PBEsol run on AlFe3 in Fm-3m, ε_biax = +2% in the (001) plane, all other strains zero finished: magnetic moment = 1.5 μB per atom; vs expt.: unstrained AlFe3 (Fm-3m): saturation moment per atom = 1.3 μB
PBEsol run on Sn2Li2NaCsS4 in Cm finished: atomic volume = 27 Å³ per atom
HSEsol+SOC run on In2S in P-3m1 (remark: without LO-TO splitting) finished: highest optical phonon frequency at Γ = 138 cm-1
PET-OMAD-S (machine-learned potential) run on Ti3HfP2 in I4mm finished: atomic volume = 15 Å³ per atom